crystal & space group & case & functional & remark & result & measured \\
\hline
hcp Ag & P63/mmc & +2.25% shear strain between [11-20] and [0001] & r²SCAN & - & average DOS within approximately ±0.2 eV of the Fermi level 0.267 states/eV per atom; average Fermi velocity 14.19 10⁵ m/s; energy relative to the unstrained structure 0.444 meV/atom; τ 0.508 GPa & - \\
Ba2Zn2SiSn & P-6m2 & - & HSE06 & - & average DOS within approximately ±0.2 eV of the Fermi level 0.226 states/eV per atom & - \\
Cs2AgAuTiS4 & C222 & - & HISS+SOC & - & calculated E_g^dir 3.121 eV & - \\
Ba2Cu3AgO4 & C2/m & +2% strain along the [010] axis, no transverse cell relaxation & PBEsol & - & static dielectric constant ε_0 17.9 & - \\
MoNi2Al & P4/mmm & - & WC & doubtful: it includes the strain energy of another functional's geometry & heat of formation -0.34 eV atom⁻¹ & - \\
TlNaTeBr4Cl2 & C2 & in the unit cell of KNaTeBr4Cl2 & HSE12 & without LO-TO splitting & ω_max(Γ) 254 1/cm & - \\
AlPSe4 & I-4 & - & LDA & - & calculated band gap E_g 0.90 eV & - \\
ZrPd2 & I4/mmm & - & RPA@r²SCAN & - & heat of formation -0.81 eV atom⁻¹ & - \\
Al2GeS & I-42d & under biaxial strain of -1.5% in the (110) plane & SevenNet-l3i5 (machine-learned potential) & without LO-TO splitting & ω_max(Γ) 326 1/cm & - \\
ordered Ba1.25Sr0.75Au & Cm & - & rVV10 & - & average DOS within approximately ±0.4 eV of the Fermi level 0.832 states/eV per atom & - \\
NaCuS & P6_3/mmc & - & r²SCAN & - & electron effective mass m* 0.17 m_e & - \\
MgNaAgSnS4 & I-4 & uniaxial strain ε = +2.4% along [001] & GLLB-SC & - & calculated band gap E_g 3.16 eV & - \\
Hg6BeS2Se5 & R3m & - & PBEsol & - & calculated band gap E_g 0.00 eV & - \\
Mn3Ge & I4/mmm & - & PBEsol & not the ground state & mean atomic volume 11.5 Å3/atom & - \\
Ag3CuIn2 & Pm & - & LDA & - & mean atomic volume 17.0 Å3/atom & - \\
SrCu2O4 & I4_1/a & - & PBEsol & doubtful & static dielectric constant ε_0 12.8 & - \\
Co4HfNbSi4 & Cmmm & - & PBEsol & - & Debye temperature (elastic) 541.1 K & - \\
Zr3NbPd2 & P4/mmm & - & HSE06 & - & mean atomic volume 19.1 Å3/atom & - \\
NiZnGa & P42/mmc & - & AM05 & - & mean atomic volume 14.6 Å3/atom & - \\
La2AgMg & Amm2 & - & MS-PBEl & - & heat of formation -0.14 eV atom⁻¹ & - \\
NiAuIn2 & R3m & in the unit cell of NiAuAg2 & HISS & doubtful & average DOS within approximately ±0.2 eV of the Fermi level 0.273 states/eV per atom; average Fermi velocity 9.705 10⁵ m/s & - \\
YTaN2O & Pmc2_1 & - & r²SCAN & - & lowest Γ-point phonon frequency excluding acoustic modes (imaginary reported as negative) 90.82 1/cm; relative permittivity ε_r (electronic contribution, averaged over directions) 7.797; isotropically averaged refractive index n(λ → ∞) 2.792 & - \\
Sn2GeSSe5 & P3m1 & - & HSE06+D3(BJ) & - & calculated E_g^dir 1.065 eV; hole effective mass m_h* harmonically averaged over directions 0.534 m_e & - \\
Cu2SiSe3 & Imm2 & - & r²SCAN+SOC & - & mean atomic volume 20.7 Å3/atom & - \\
HfZrO4 & P-421m & - & LAK & doubtful: it includes the strain energy of another functional's geometry & heat of formation -3.86 eV atom⁻¹ & - \\
GaAl2Sb3 & I-4m2 & at a pressure of 0.5 GPa & PBEsol & without LO-TO splitting & ω_max(Γ) 337 1/cm & - \\
CaPdSn & P4/nmm & - & HISS & - & lowest Γ-point phonon frequency excluding acoustic modes (imaginary reported as negative) 38.29 1/cm & - \\
AgGaSTe & Cc & - & BEEF-vdW & - & mean atomic volume 27.2 Å3/atom & - \\
CaCu2O4 & Pmna & - & r²SCAN & doubtful & hole effective mass m_h* harmonically averaged over directions 2.651 m_e & - \\
TiReSn2S8 & C2/m & - & PBEsol & - & bulk modulus 37 GPa & - \\
Sr2AuP & R3m & - & TASK & doubtful & hole effective mass m_h* harmonically averaged over directions 1.688 m_e & - \\
NaNO3 & R32 & - & MS-B86bl & - & heat of formation -0.79 eV atom⁻¹ & NaNO3 (R-3c): formation enthalpy = -466.5 kJ/mol (298 K) \\